Simulation summary

formula; symmetry; system; functional; remark; formation energy [eV]
SrY3Zn4; P4/mmm, No. 123; neutral Zn(Sr), 32-atom cell, from the pure elements; PBEsol; -; 0.56
RbNaTa2O6; P4/mmm, No. 123; neutral H(i), 30-atom cell, from the pure elements; BLYP; doubtful: it includes the strain energy of another functional's geometry; 1.27
Ag5Cu6Al; Cm, No. 8; neutral Ag(Cu) (site 1 of 6), 36-atom cell, from the pure elements; SG4; doubtful: it includes the strain energy of another functional's geometry; 0.20
In2Al4N3P3; P1; neutral In-on-Al antisite (site 1 of 4), 24-atom cell, from the pure elements; HSE06; doubtful: it includes the strain energy of another functional's geometry; 2.33
ZnAl4O7; C2/c, No. 15; neutral Zn(Al) (site 2 of 2), 48-atom cell, from the pure elements; r2SCAN+rVV10; doubtful: it includes the strain energy of another functional's geometry; 6.69
TaNbW2Se8; P3m1, No. 156; neutral V(W) (site 1 of 2), 36-atom cell, from the pure elements; OFR2; doubtful: it includes the strain energy of another functional's geometry; 4.79
cubic antiperovskite Na3TeH; -; neutral V(Te), 40-atom cell, from the pure elements; r²SCAN; -; 4.59
MgMnPd14; P4/mmm, No. 123; neutral V(Pd) (site 1 of 5), 32-atom cell, from the pure elements; r²SCAN; -; 1.32
TaNbMo2C3; R3m, No. 160; neutral V(Mo) (3-fold site), 28-atom cell, from the pure elements; r²SCAN; -; 1.90
Mg3Pt12Bi; P4/mmm, No. 123; neutral V(Mg) (site 2 of 2), 32-atom cell, from the pure elements; PBEsol; -; 3.43
Ti2Pt2S3Se5; Pm, No. 6; neutral V(S) (site 1 of 3), 24-atom cell, from the pure elements; r2SCAN+D3(BJ); -; 3.31
CaPd2GaGe; P4/nmm, No. 129; neutral Ga(i), 30-atom cell, from the pure elements; r2SCAN+SOC; doubtful: it includes the strain energy of another functional's geometry; 1.55
Pb7Bi4Se13; P-1, No. 2; neutral Cu(i), 48-atom cell, from the pure elements; PBEsol; -; 0.86
Mg3AlB8; P6/mmm; neutral Mg-on-Al antisite, 48-atom cell, from the pure elements; PBEsol; -; 0.20
La7Ir2Te2; Imm2, No. 44; neutral V(La) (site 1 of 4), 33-atom cell, from the pure elements; PBEsol; -; 1.87
Ga6AlP5As2; Cm, No. 8; neutral V(P) (site 5 of 5), 42-atom cell, from the pure elements; PBEsol+D3(BJ); doubtful: it includes the strain energy of another functional's geometry; 3.95
Nb2W3MoC6; Pmm2, No. 25; neutral V(Mo), 48-atom cell, from the pure elements; PET-OMat-S (machine-learned potential); -; 6.16
WPd12In3; P4/mmm, No. 123; neutral In(Pd) (site 1 of 5), 32-atom cell, from the pure elements; PBEsol; -; 0.97
PdTa2Te6; C2/m; neutral Pd-on-Te antisite (site 3 of 3), 27-atom cell, from the pure elements; optB88-vdW; doubtful: it includes the strain energy of another functional's geometry; 0.94
SrB2MnO6; R-3; neutral Mn-on-Sr antisite, 40-atom cell, from the pure elements; MS1; doubtful: it includes the strain energy of another functional's geometry; 4.46
Ir5Rh3; Cmmm; neutral Rh vacancy (next to 8 Ir and 4 Rh), 32-atom cell, Ir-rich; HSE06; doubtful: it includes the strain energy of another functional's geometry; 2.04
Ga2Al2PAs3; Pmm2, No. 25; neutral V(Ga) (next to 2 As and 2 P), 32-atom cell, from the pure elements; SevenNet-0 (machine-learned potential); -; 2.51
In3AlP3As; Cm; neutral As vacancy (site 2 of 2), 32-atom cell, from the pure elements; r2SCAN+rVV10; -; 3.38
Zr4PtGa3; Pmm2, No. 25; neutral Ga(Pt), 32-atom cell, from the pure elements; r²SCAN; -; 0.89
TiNb4TaC6; P1, No. 1; neutral V(C) (next to 5 Nb and 1 Ti), 36-atom cell, from the pure elements; LDA; doubtful: it includes the strain energy of another functional's geometry; 0.29
ordered Ga0.75Al0.25Sb; P-4m2, No. 115; neutral Ga(i), 32-atom cell, from the pure elements; N12; doubtful: it includes the strain energy of another functional's geometry; 1.25
ScNbB3; Cmcm, No. 63; neutral B(i), 50-atom cell, from the pure elements; r²SCAN; -; 2.38
Mo2VO6; P42/mnm; neutral Mo vacancy, 36-atom cell, from the pure elements; LDA; doubtful: it includes the strain energy of another functional's geometry; 3.42
La3Ru2Zn9; C2/m, No. 12; neutral Ru(La) (17-fold site), 28-atom cell, from the pure elements; HSE06; doubtful: it includes the strain energy of another functional's geometry; 2.79
Ga4AlAsSb4; Imm2, No. 44; neutral Al(Sb) (site 1 of 4), 30-atom cell, from the pure elements; PBEsol; -; 2.08
MgY3Ag4; P4/mmm, No. 123; neutral V(Ag), 32-atom cell, from the pure elements; r2SCAN+SOC; doubtful: it includes the strain energy of another functional's geometry; 1.16
In8P7As; Pmmm; neutral P vacancy (site 3 of 4), 32-atom cell, from the pure elements; r2SCAN+SOC; doubtful: it includes the strain energy of another functional's geometry; 0.02